1. TiSiC2 [P-4m2]: SevenNet-0 (machine-learned potential) B0 190 GPa
2. Mn4SiGe3 [R3]: PET-OMat-S (machine-learned potential) B0 111 GPa